Calculated properties

## scandium(0001) contact to phosphorene monolayer
r2SCAN+rVV10 with HSE06 band edges results
remark: the sheet didn't stay whole; this method failed a lab check: a barrier's change between two contacts, against spectra
Φ_Bn: 0.636 eV
Φ_Bp: 0.881 eV